Calculated properties

1. trigonal HfSnS₄ (space group No. 156), biaxially strained by -1% in the (0001) plane: r2SCAN meta-GGA theoretical smallest direct gap 2.003 eV